Computed values

LuN (Fm-3m) by r2SCAN => formation energy -2.04 eV per atom; vs experiment: formation enthalpy -339 kJ/mol (rock salt)
tetragonal NaAlTe$_2$ (I$\bar{4}$2d), against: water by G0W0 from r²SCAN => calculated band gap by G0W0 3.77 eV
cubic Mn$_7$Fe (Fm$\bar{3}$m) by r2SCAN => mean energy of a set of vacancies 1.53 eV
Sc2TiO5 (Cmc21) by r²SCAN+U => magnetic moment 0.00 μB per atom
tetragonal GdMn$_2$Ge$_2$ (I4/mmm) by r2SCAN => shear modulus 52 GPa, Young's modulus 130 GPa
trigonal SrMg$_2$As$_2$ (P$\bar{3}$m1), (10$\bar{1}$1) slab by r2SCAN => ionization energy 3.93 eV
monoclinic BaAs$_2$ (Pc), (010) slab by r²SCAN+rVV10 => surface energy 0.67 J/m²
MnSn2Se4 (R-3m) by r²SCAN+rVV10 => largest atomic moment 4.23 μB, magnetisation 0.00 T, size of the spin polarisation at Fermi level 0.00 %, lead of parallel spins over the best other order -9 meV per magnetic atom
tetragonal MnCo$_8$ (I4/mmm) by r2SCAN => root-mean-square Fermi velocity 5.20 10⁵ m/s, plasma frequency along a 6.15 eV, plasma frequency along b 6.15 eV, plasma frequency along c 6.11 eV
monoclinic La$_8$P$_4$Se$_3$ (C2/m), (20$\bar{1}$) slab by the study of adsorption in HSE06+D4 (starting from r²SCAN's structures) => adsorption energy of H by HSE06+D4 -0.96 eV
monoclinic Ag$_2$HgGeSe$_3$S (Cm), Ni at the Ag position (Ni$_{\mathrm{Ag}}$) by r²SCAN+rVV10, against HSE06's band edges => defect's donor level, below the conduction-band bottom 0.21 eV, defect's deepest level, from the nearer band edge 0.21 eV, peak of the defect's emission 0.44 eV, defect's classical barrier to capture 0.29 eV
trigonal ScCu₂ErTe₄ (P3m1, No. 156) by r²SCAN+rVV10 => formation energy -0.95 eV per atom
tetragonal FePt$_3$Be$_2$ (P4/mmm) by r2SCAN => magnetic moment 0.60 μB per atom
tetragonal Na$_2$HgSiTe$_4$ (I$\bar{4}$) by HSE06 => calculated least direct gap 2.14 eV
rhombohedral InGeSe (R$\bar{3}$m) by r²SCAN+rVV10 => volume 27.3 Å³ per atom
monoclinic Zn$_7$BeTe$_8$O$_{32}$ (C2), (010) slab by r2SCAN => surface energy 0.68 J/m²
orthorhombic Ca$_3$Pd$_4$As$_4$ (Immm) by r2SCAN => density 6.73 g/cm³, energy above competing phases 13 meV/atom, cohesive energy 4.05 eV/atom, states at Fermi level 0.41 per eV per atom
rhombohedral CaZr$_4$Se$_8$ (R$\bar{3}$m) by r²SCAN+rVV10 => shear modulus 30 GPa, Young's modulus 73 GPa
cubic AuBiAs (P2$_1$3) by r2SCAN => shear modulus 26 GPa, Young's modulus 70 GPa
monoclinic YZrNi$_2$ (P2$_1$/m) by r2SCAN => formation energy -0.41 eV per atom
hetaerolite (zinc manganite), neutral Mn-site vacancy (V$_{\mathrm{Mn}}$), Mn-rich conditions by r²SCAN+U => formation energy 5.51 eV
AlB2-type TiB2 (P6/mmm), (11-22) surface by PBEsol => work function 4.38 eV; vs experiment: TiB2 (P6/mmm): work function 3.88 eV (thermionic constant term, thermionic emission)
monoclinic TlV$_4$O$_{10}$ (C2/m) by r2SCAN (remark: the magnetic order is undecided) => largest atomic moment 0.30 μB, lead of parallel spins over the best other order -2 meV per magnetic atom
orthorhombic MgPd$_2$Sn$_2$ (Pmmn) by r2SCAN => bulk modulus 99 GPa